At the optB86b-vdW level, TaNb2WC2 (space group P3m1) (P3m1 ordering, 20% unlike pairs) (remark: doubtful: it includes the strain energy of another functional's geometry) shows an energy difference ΔE with respect to the P3m1 arrangement having 40% dissimilar-atom pairs of -1.880 meV/atom.
According to LDA+U, Mg2CdZnO4 (space group P3m1) (P3m1 ordering, 10% unlike pairs) (remark: doubtful: it includes the strain energy of another functional's geometry) has an energy difference ΔE with respect to the P3m1 arrangement having 40% dissimilar-atom pairs of 5.435 meV/atom.
According to rSCAN, InY2AlN4 (space group P3m1) (P3m1 order with 10% unlike pairs) (remark: doubtful: it includes the strain energy of another functional's geometry) has an energy difference ΔE with respect to the P3m1 arrangement having 40% dissimilar-atom pairs of -11.10 meV/atom.
According to PBE+D4, Ga2InAlP4 (space group P3m1) (P3m1 order with 20% unlike pairs) (remark: doubtful: it includes the strain energy of another functional's geometry) has an energy difference ΔE with respect to the P3m1 arrangement having 40% dissimilar-atom pairs of -2.718 meV/atom.
According to PET-OMat-S+D3(BJ) (machine-learned potential), SnSSe (space group P3m1) (P3m1 ordering, 20% unlike pairs) has an energy difference ΔE with respect to the P3m1 arrangement having 40% dissimilar-atom pairs of -0.206 meV/atom.
At the r2SCAN level, TaNbSi2C4 (space group P3m1) (P3m1 ordering, 20% unlike pairs) (remark: doubtful: it includes the strain energy of another functional's geometry) shows an energy difference ΔE with respect to the P3m1 arrangement having 40% dissimilar-atom pairs of -96.23 meV/atom.
According to PBE, Cd2HgZnS4 (space group P3m1) (P3m1 order with 30% unlike pairs) (remark: doubtful: it includes the strain energy of another functional's geometry) has an energy difference ΔE with respect to the P3m1 arrangement having 40% dissimilar-atom pairs of -0.700 meV/atom.